| crystal | case | method | q_ads (Bader) [e] | ΔΦ_ads [eV] | highest harmonic wavenumber of the adsorbate [cm^-1] |
|---|---|---|---|---|---|
| atomic Ru adsorbed on Ru(0001) precovered with 1.9 C6H6 per nm² | 1.59 nm² cell | rev-vdW-DF2 | -0.18 | -0.14 | 213 |